Simulation summary

Within r²SCAN, grain-boundary P in fcc Cu, S11 (332)[1-10] symmetric tilt boundary (solute swapped for a Cu atom 1.1 Å from the plane of the boundary, one per 1.20 nm² of boundary area) (remark: this method missed its lab check) is found to have a segregation energy relative to a substitutional site in bulk Cu (negative = favorable segregation) of -0.39 eV.